Computed values

[r2SCAN meta-GGA] barium manganese ruthenium oxide (Ba₂MnRuO₆) (space group R-3m), (01-18) surface (remark: may be polar): γ_surf = 1.11 J/m^2
[r2SCAN meta-GGA] Pt31HfS32 (space group Imm2), (010) surface: γ_surf = 1.04 J/m^2
[r2SCAN+U] Cu₂VO₃(AsO₄) (space group Cm), (110) surface (remark: perhaps lowered by a distortion): γ_surf = 0.55 J/m^2
[r2SCAN meta-GGA] intermetallic SmCuPb (space group P6₃mc), (10-12) surface, terminated at a different atomic plane: γ_surf = 1.09 J/m^2
[r2SCAN meta-GGA] La₃Rh₂B₂N₃ (space group I4/mmm), (001) surface: γ_surf = 0.95 J/m^2
[r2SCAN meta-GGA] calcium titanium molybdenum nitride (Ca₃₂Ti₇MoN₃₂) (space group P1), (1-11) surface (remark: may be polar): γ_surf = 1.03 J/m^2
[r2SCAN meta-GGA] intermetallic TbThNi₂ (space group Amm2), (001) surface, non-spin-polarized: γ_surf = 0.96 J/m^2
[r2SCAN meta-GGA] Sr8Ta15SbO48 (space group P1), (010) surface: γ_surf = 1.36 J/m^2
[r2SCAN+rVV10] thallium gadolinium bromide (Tl₃GdBr₆) (space group C2), (11-1) surface: γ_surf = 0.20 J/m^2
[r2SCAN+D4] 2H-WSe₂, (0001) surface: γ_surf = 0.17 J/m^2
[r2SCAN meta-GGA] strontium iron iridium oxide (Sr₂FeIrO₆) (space group P-1), (001) surface: γ_surf = 1.36 J/m^2
[r2SCAN+rVV10] SiTeS (space group P2₁/c), (100) surface: γ_surf = 0.13 J/m^2